Computed values

Crystal & Symmetry & System & Method & Remark & Result \\
\hline
FeCu8 & I4/mmm & - & r²SCAN & not the ground state & unit-cell edge length a 7.654 angstrom; lattice parameter c 3.560 angstrom; D_calc 8.986 g/cc; average distance from each atom to its closest neighbor 2.531 angstrom; separation of the closest pair of atoms 2.529 angstrom \\
BaSr2O & Fd-3m & Hf substituting for Sr, 1 in 16 & r²SCAN & - & unit-cell edge length a 11.06 angstrom; avg. dopant–NN distance (2 neighbors) 1.999 angstrom; volume change per atom -2.086 % \\
Li2BaSiSSe3 & Cm & Cl_Se (site 1 of 2), site fraction 1/12 & HSE & - & unit-cell edge length a 8.379 angstrom; lattice parameter b 9.704 angstrom; lattice parameter c 6.263 angstrom; mean shortest interatomic distance from the doping site 2.572 angstrom; volume change per atom 0.845 % \\
TiS2 & - & Te_S in a sheet, site fraction 1/24 & r²SCAN & - & unit-cell edge length a 3.439 angstrom; distance between the outermost atomic planes 3.271 angstrom; avg. dopant–NN distance (3 neighbors) 2.794 angstrom; relative variation of the area per atom 0.808 % \\